Simulation summary

MgHfIr2 in P4/mmm, #123; r²SCAN; formation energy -0.87 eV per atom
Al3SiCN3 in Pmn21, #31; r2SCAN+D4 (remark: or more); largest principal effective mass of holes 50 m_e
NaLaO2 in R-3m, #166; r²SCAN; density 5.00 g cm⁻³; E_hull (compound itself excluded from the hull) 49 meV atom⁻¹; cohesive energy (E_coh) 5.51 eV per atom
CuSe2 in Pa-3, #205; PBEsol; coherence length ξ of the defect-free superconductor 104 nm; λ⟨ω²⟩ 148 meV²; superconducting gap variation over the Fermi surface 35 %; intrinsic London penetration depth 69 nm; logarithmic average phonon frequency ω_log 12.3 meV